Simulation summary

Compound	Symmetry	Functional	Energy of formation [eV per atom]
Pt$_2$Ni$_2$GeSi	P4mm	r²SCAN	-0.51